First-principles data

crystal, system, functional, remark, difference in gas-referenced transition-state energy between the covered and clean surfaces (covered − clean) [eV]
the reaction SiF* → F* + Si* on Si-terminated tetragonal WSi2(112) precovered with 16.9 Si per nm², 1.24 nm² cell, optB88-vdW//rev-vdW-DF2, the same calculation in rev-vdW-DF2 missed its lab check on clean surfaces' barriers; the layer has a lower arrangement that the search missed; the surface itself rearranges; counts from the reactant's rearranged layer, -0.02
reaction AlH3(N(CH3)3)* → AlH2(N(CH3)3)* + H* on Mo(110) precovered with 2.3 acac per nm², "1.75 nm² cell, acac: acetylacetonate", RPBE//rev-vdW-DF2, the layer has a lower arrangement that the search missed; the clean surface's cell may differ in width, 1.32